According to PBE0-D3(BJ)//ωB97X-D3(BJ), the gas-phase ion-pair formation e⁻ + Li(allyl) → Li⁺ + allyl⁻ + e⁻ (remark: not checked against measurements) has a thermochemical threshold energy at 0 K of 7.18 eV.
According to DFT (r2SCAN), Pt on Ga's site in InGaZnO4 [P2/m] (Ga and Zn ordered in rows, charge +1) (remark: such values missed their lab check, which had only other elements) has an initial-state Zn 2p binding-energy shift from the perfect crystal (mean over 2 atoms 3.2 Å from the defect's centre, the lower in value of 2 sorts there) of 0.47 eV, an initial-state Zn 2p binding-energy shift from the perfect crystal (mean over 2 atoms 3.2 Å from the defect's centre, the higher in value of 2 sorts there) of 0.65 eV, an initial-state Ga 2p binding-energy shift from the perfect crystal (one atom 3.2 Å from the defect's centre) of 0.67 eV, an initial-state Ga 2p binding-energy shift from the perfect crystal (one atom 3.4 Å from the defect's centre) of 0.24 eV, an initial-state Zn 2p binding-energy shift from the perfect crystal (mean over 2 atoms 3.5 Å from the defect's centre) of 0.65 eV and an initial-state Ga 2p binding-energy shift from the perfect crystal (one atom 3.5 Å from the defect's centre) of 0.22 eV.
According to ωB97M-V//ωB97X-D3(BJ), the gas-phase ligand exchange Cu(iPr-amd) + BH3 → CuH + BH2N(C(CH3)(NCH(CH3)2))(CH(CH3)2) (iPr-amd: N,N'-diisopropylacetamidinate) (remark: not checked against measurements) has a transition-state enthalpy at 298 K (relative to the separated reactants, singlet path, step 2 of 2) of -216.0 kJ/mol.
At the r2SCAN-D4//ωB97X-D3(BJ) level, gaseous Si(allyl)Me3 (name: (allyl)trimethylsilane) (remark: not checked against measurements) shows a vertical ionization energy of 8.59 eV and an adiabatic ionization energy of 7.93 eV.
At the r2SCAN with half a core hole level, an O atom (neighbours In at 2.11 Å (which has 4 O), In at 2.19 Å (6 O), In at 2.27 Å (6 O), In at 2.45 Å (5 O); 2.59 Å from the defect) at an O vacancy (charge +2; the missing O was bonded to 3 In; nearest metals In at 2.3 Å, In at 2.5 Å, In at 2.6 Å, In at 2.6 Å and Ga at 3.5 Å) in amorphous indium gallium oxide with an atomic In:Ga ratio of 3:1 (remark: such values missed their lab check; a learned potential made the glass) shows a shift of the onset of the O K-edge absorption (relative to the same atom without the defect) of -0.54 eV and a shift of the centroid of the O K-edge absorption (relative to the same atom without the defect) of -0.40 eV.
At the HSE06 ΔSCF level, an added N atom (bonded to 1 Ga at 1.90 Å and 3 Zn at 1.92 to 2.04 Å; 1.5 Å into the amorphous InGaZn4O7 from the interface) at an O vacancy with 2 N in place of 2 O beside it (charge 0; 1.1 Å into the amorphous InGaZn4O7 from the interface) in a stack of amorphous HfO2 on amorphous InGaZn4O7 (remark: atoms' shifts narrowly missed their lab check; one small model of the interface; includes a wider rearrangement of the stack) shows a core-level N 1s binding energy (from the valence band maximum of amorphous InGaZn4O7, calibrated to one measured line) of 393.92 eV.
At the DFT (r2SCAN) level, N$_{\mathrm{O}}$–V$_{\mathrm{O}}$ in sinoite (disilicon dinitride oxide) (charge +1, atom: N with 3 Si at 1.65 to 1.76 Å, 2.7 Å from the defect) shows a Bader charge of N (ground state) of -2.29 e and a change in the Bader charge of N (from the perfect crystal) of 0.02 e.
According to DD-r2SCAN, Al$_{\mathrm{Y}}$–H$_{\mathrm{i}}$ in cubic yttrium oxide [Ia-3] (lowest formation energy configuration for each q) (remark: the pair may not be bound; not checked against measurements) has a transition level above valence band (+1/-1) of 4.49 eV, a pressure coefficient of the transition level's height above the valence band (+1/-1) of -13 meV/GPa and a pressure coefficient of the transition level's depth below the conduction band (+1/-1) of 42 meV/GPa.